Computed values

## AgRbS (P63/mmc)
PET-OMAD-S (machine-learned potential) results
bulk modulus B: 36 GPa

## Sn2RbK3As4 (Cm)
RS-DDH results
calculated energy band gap: 1.8 eV

## ordered AlSb0.25P0.75 (P21), on the lattice of Al4SbAs3
HSE06 results
calculated energy band gap: 1.0 eV

## SnCoLa2 (R3m)
LDA results
E_form: -0.4 eV/atom

## Al3Cu2Y (P6/mmm)
PET-OMat-S (machine-learned potential) results
volume: 17 Å3/atom

## MoTa4C4 (I4/m)
r²SCAN results
softest optical mode frequency at q = 0 (negative if unstable): 133.4 cm-1

## wurtzite BAs (P63mc), -4.5% uniaxial strain along [0001]
r²SCAN results
lattice parameter a: 3.378 Å
c-axis lattice parameter: 5.327 Å
crystal density: 5.408 g/cm^3
avg. NN distance r_NN: 2.018 Å
shortest As–neighbor distance in the first coordination shell: 2.018 Å
maximum distance from As to its first-shell neighbors: 2.054 Å
observed: unstrained BAs (zincblende, F-43m): density 5.22 g/cm³ (300 K)

## Ga3RhBa (I4mm)
PBEsol results
bulk modulus B: 68 GPa